## SiO2 with the ATS framework at 365 K and 8 bar, CF4 diluted to 10% in N2, regeneration pressure 0.02 bar
VASP (rev-vdW-DF2) results
deliverable capacity: 0.323 mmol/g